Calculated properties

Ti4Co7Ge6 [Im-3m], Zn substituting for Co (4-fold site), 1 in 14 / DFT (r2SCAN) / density of states N(E) averaged over approximately EF ± 0.4 eV: 0.691 states/eV per atom